First-principles data

Calculations on a surface Rh atom (bonded to 9 Rh, and to Cl of the adsorbate; 0.1 Å above the adsorbate-free surface's top heavy atom; one of 6 alike) beside reacted Cl2 (split into 2 × Cl (on Rh)) on clean Rh(111) surface (coverage 1.01 per nm²) with PBEsol ΔSCF on r2SCAN+rVV10 geometries (remark: other products may be lower) yield a BE(Rh 3d5/2) relative to the Fermi edge with single-line experimental calibration of 306.88 eV and a Rh 3d5/2 binding energy shift relative to the substrate peak of -0.34 eV.